Computed values

B1 Pr1 S3 (Pna21); DFT (r2SCAN) (remark: 4f levels left out); E above hull: 0.0 meV atom⁻¹; volumetric mass density: 3.95 g cm⁻³
ZrSe2 (P63mc), electrons; r2SCAN + spin-orbit coupling (remark: The undoped crystal's own electrons and holes change the coefficient by 10 μV/K or more up to 10¹⁸ per cm³ at 600 K and up to 10¹⁹ at 900 K, and the second set's often at heavier doping and lower temperature too. Those values hang on the gap, and on giving electrons and holes the same relaxation time. r2SCAN usually makes a gap too narrow. HSE06 gives these bands a gap of 0.92 eV); thermoelectric power at 600 K and a carrier density of 1e+18 cm⁻³: -474 uV/K; thermoelectric power at 600 K and a carrier density of 1e+19 cm⁻³: -528 uV/K; thermoelectric power at 600 K and a carrier density of 1e+20 cm⁻³: -334 uV/K; thermoelectric power at 600 K and a carrier density of 1e+21 cm⁻³: -140 uV/K
MnCrAsO6 (P42nm); r2SCAN+U; phonon free energy at 50 K: 84 meV atom⁻¹; phonon free energy at 100 K: 83 meV atom⁻¹; phonon free energy at 200 K: 79 meV atom⁻¹; phonon free energy at 298 K: 68 meV atom⁻¹; phonon free energy at 600 K: 4 meV atom⁻¹; phonon free energy at 1000 K: -135 meV atom⁻¹
zinc oxide (P63mc); DFT (r2SCAN); peak electromechanical coupling k² of the shear thickness mode: 9.9 %; highest e_31,f under substrate clamping: 1.01 C/m²; highest figure of merit for piezoelectric energy harvesting: 11.7 GPa
Fe5 Si1 (P-3m1); DFT-PBEsol; current-weighted average electron MFP ⟨ℓ⟩ at 300 K: 11 nm; transport spin polarization P (majority minus minority): 53 %
C1 S1 Y2 (R-3m); DFT (r2SCAN); average phonon frequency: 246 cm-1; Debye temp. (from avg. phonon frequency): 471 K; largest gap in the phonon spectrum: 0 cm-1; E_ZPE: 45.7 meV atom⁻¹; constant-volume specific heat capacity at 298 K: 0.394 J g⁻¹ K⁻¹
La2 Pd9 Zr1 (P4/mmm); DFT (r2SCAN); critical temperature for superconductivity with Coulomb parameter μ* = 0.10: 0.00 K; critical temperature for superconductivity with Coulomb parameter μ* = 0.16: 0.00 K
mercury telluride (P3221), n-type conduction; r2SCAN + spin-orbit coupling (remark: The undoped crystal's own electrons and holes change the coefficient by 10 μV/K or more up to 10¹⁹ per cm³ at 900 K, and the second set's often at heavier doping and lower temperature too. Those values hang on the gap, and on giving electrons and holes the same relaxation time. r2SCAN usually makes a gap too narrow. HSE06 gives these bands a gap of 0.89 eV); thermoelectric power at 600 K and a carrier density of 1e+18 cm⁻³: -563 uV/K; thermoelectric power at 600 K and a carrier density of 1e+19 cm⁻³: -375 uV/K; thermoelectric power at 600 K and a carrier density of 1e+20 cm⁻³: -196 uV/K; thermoelectric power at 600 K and a carrier density of 1e+21 cm⁻³: -72 uV/K
C8H10K4O13 (C2); hybrid DFT (HSE06); ε_∞: 2.30; refractive index: 1.52; double refraction: 0.043; electronic zero-frequency reflectivity R(0): 0.042; electronic contribution to the polarizability: 27.2 Å³ per formula unit
bronze-phase titanium dioxide; DFT (r2SCAN); ε_∞: 5.53; ε_ion: 24.4; refractive index: 2.35; double refraction: 0.057; electronic zero-frequency reflectivity R(0): 0.163; electronic contribution to the polarizability: 5.13 Å³ per formula unit; vs expt.: TiO2 (phase not stated): refractive index 2.9 (at 488 nm, 298 K); TiO2 (rutile, P42/mnm): electronic permittivity 7.37 (weighted mean over directions), size of the birefringence 0.287 (at 589 nm)
Eu2MgSi2O7 (P-421m), at 600 K; DFT (r2SCAN); frequency at 50% cumulative lattice thermal conductivity: 42 cm-1; frequency at 90% cumulative lattice thermal conductivity: 470 cm-1
CaMg4S5 (C2/m); DFT (r2SCAN); averaged Ca self-IFC: 116 N/m; averaged Mg self-IFC: 72 N/m; averaged S self-IFC: 106 N/m
A15 Mo3Sn (Pm-3n); DFT (r2SCAN); Mo-projected mean phonon frequency: 183 cm-1; Sn-projected mean phonon frequency: 173 cm-1
Al2 C1 S1 (P-4m2); DFT (r2SCAN); E above hull: 48 meV atom⁻¹; atomization energy per atom: 5.11 eV/atom; volumetric mass density: 2.68 g cm⁻³
Ni2Ge (Pnma), at 300 K; DFT (r2SCAN); cubic force at classical thermal amplitudes (% of harmonic): 21; Γ_4ph as a percentage of Γ_total for heat-carrying phonons: 11; tunnelling contribution as a percentage of thermal conductivity: 15
ordered SnTe0.25S0.75 (Pm); r2SCAN and r2SCAN+rVV10 (remark: signs depend on the cell's orientation); r33: -11.6 pm/V; r11: 8.57 pm/V; r21: 3.87 pm/V; r13: -2.70 pm/V; r23: -2.48 pm/V; r62: 2.28 pm/V
Bi1 Mg1 Pd6 (P4/mmm); DFT (r2SCAN); ħω_ph at 50% of cumulative ρ(77 K): 9.8 meV
Ca1 Mn2 O5 S2 Sr3 (I-4m2), absolute temperature 600 K; DFT (r2SCAN); median phonon group velocity (heat-carrying modes, κ_max direction): 2.2 km s⁻¹; median relaxation time of heat-carrying phonons along the highest-κ direction: 1.9 ps
BaO (P63/mmc), at 300 K; DFT (r2SCAN); cubic force at classical thermal amplitudes (% of harmonic): 18; Γ_4ph as a percentage of Γ_total for heat-carrying phonons: 14; tunnelling contribution as a percentage of thermal conductivity: 24
ilmenite-type NaMgCl3; DFT (r2SCAN); averaged Na self-IFC: 36 N/m; averaged Mg self-IFC: 88 N/m; averaged Cl self-IFC: 63 N/m
RbNiCl3 (P63/mmc); r2SCAN+U (remark: without LO-TO splitting); top zone-centre optical mode: 286 cm-1
Ge1 Hf1 O5 Sr1 (C2/c), absolute temperature 600 K; DFT (r2SCAN); cubic force at classical thermal amplitudes (% of harmonic): 22; Γ_4ph as a percentage of Γ_total for heat-carrying phonons: 24; tunnelling contribution as a percentage of thermal conductivity: 37
Ba1 S1 Sr1 Te1 (R3m); r2SCAN and r2SCAN+rVV10 (remark: signs depend on the cell's orientation); electronic EO coefficient r51^el: 0.21 pm/V; electronic EO coefficient r13^el: 0.21 pm/V; electronic EO coefficient r22^el: -0.30 pm/V; electronic EO coefficient r33^el: -0.41 pm/V
Ru4 Sn6 Y1 (I-42m); DFT (r2SCAN); bulk resistivity at room temperature: 270.0 uOhm cm